First-principles data

Crystal  Space group  Functional  Magnetic moment [μB per atom]
Si3As2H6  I2_13  r²SCAN  0.0
MgPd3TlSb  P3m1  r²SCAN+rVV10  0.0
cubic barium metatitanate  Pm-3m  HSE06  0.0
LiMgN  F-43m  HSE06  0.0
Lu15MgTi7SbO40  P1  r²SCANh  0.0
Sr3Fe2O6  R-3c  r²SCAN+U  0.0
GaTi32O16  R3m  r²SCAN  0.0
gallium orthotantalate  C2/m  r²SCAN  0.0
ZnBeS2  Pna2_1  r²SCAN  0.0
Cd3Al7B12  P-6m2  r²SCAN  0.0
HgZn2(SeH)Se2Cl  P2_1/m  HSE06+D3  0.0
SrZnMn(PO4)2  P-1  r²SCAN+U  0.0